First-principles data

Crystal & Space group & System & Theory & Remark & Result \\
\hline
C4OS5 & Pc & - & r2SCAN+D4 & - & hole effective mass mh* harmonically averaged over directions 1.925 m_0 \\
Mo₂ZnMgO₈ & P2 & +1.5% shear strain between [010] and [001] & mBJ & doubtful: the differences between the cells may be largely numerical noise or rounding & hole effective mass mh* harmonically averaged over directions 2.901 m_0 \\
Al₂InP₂As & P3m1 & - & TPSS & - & hole effective mass mh* harmonically averaged over directions 0.268 m_0 \\
C₁₆H₁₀HgN₄O₂ & P1̄ & at 1 GPa & r2SCAN+D3(BJ) & doubtful & hole effective mass mh* harmonically averaged over directions 1.502 m_0 \\
YKCs₂Br₆ & Fm3̄m & +1.2% biaxial strain in the (001) plane & HSE06 hybrid DFT & doubtful & hole effective mass mh* harmonically averaged over directions 1.921 m_0 \\
SnCl3Br & Pmn21 & at 2 GPa & r2SCAN+D3(BJ) & - & hole effective mass mh* harmonically averaged over directions 1.522 m_0 \\
La4SnPbO10 & P2/m & +3% uniaxial strain along [010] & GGA-PBEsol & - & hole effective mass mh* harmonically averaged over directions 1.815 m_0; strain energy Es 8.107 meV atom⁻¹; uniaxial stress (tension positive) 6.313 GPa \\
C₂F₃N & Cmc2₁ & at 3 GPa & rVV10 & doubtful & hole effective mass mh* harmonically averaged over directions 5.524 m_0 \\
KTlO & C2/m & - & TASK & - & hole effective mass mh* harmonically averaged over directions 1.818 m_0 \\
AlY₃O₆ & R3 & at 3 GPa & r2SCAN meta-GGA & doubtful & hole effective mass mh* harmonically averaged over directions 2.224 m_0 \\
CaNaSb & F4̄3m & - & PBEsol+D3 & doubtful & hole effective mass mh* harmonically averaged over directions 1.880 m_0 \\
C34H16 & P21/c & -0.75% biaxial strain in the (001) plane & SCAN+rVV10 & - & hole effective mass mh* harmonically averaged over directions 2.832 m_0 \\
Ba2ZrPdO6 & Fm-3m & - & OFR2 & doubtful & hole effective mass mh* harmonically averaged over directions 2.541 m_0 \\
AuCl3 & P21/c & at 8 GPa & DFT-LDA & - & hole effective mass mh* harmonically averaged over directions 1.154 m_0 \\
Cd2Be3Te5 & I-4m2 & - & r2SCAN meta-GGA & - & hole effective mass mh* harmonically averaged over directions 0.294 m_0 \\
Sr₃AsClBr₂ & P4/mmm & +0.5% biaxial strain in the (001) plane & GGA-PBEsol & - & hole effective mass mh* harmonically averaged over directions 0.351 m_0; strain energy Es 0.481 meV atom⁻¹; avg. in-plane stress (+ = tension) 0.436 GPa \\